DFT results

monoclinic ordered Zr₀.₂₅Ti₀.₇₅O₂(010) surface (P2/c, #13)
functional: DFT (r2SCAN)
remark: with the H2O split
adsorption energy of H2O on a metal or metalloid ion: -1.33 eV
adsorption energy of H2O on a metal or metalloid ion less that of NH3: 0.05 eV